InGaZnO4 in a low-density amorphous state at 4.75 g/cm³, Ga atom (bonded to 4 O; 2.67 Å from the defect) at an O vacancy holding one H (charge +1; as H on metal; the missing O was bonded to 1 In and 2 Ga; nearest metals In at 2.0 Å, Ga at 2.7 Å, Ga at 2.9 Å, Zn at 3.2 Å and Zn at 3.3 Å); DFT (r2SCAN) (remark: not checked against measurements; a learned potential made the glass; includes a lasting rearrangement of the glass; without the cell's charged background, about 0.2 eV higher per unit of positive charge; with the core hole its sign may differ); initial-state Ga 1s binding-energy shift (relative to its element's mean in the defect-free film) 0.28 eV; initial-state Ga 1s binding-energy shift (relative to the same atom without the defect) 0.23 eV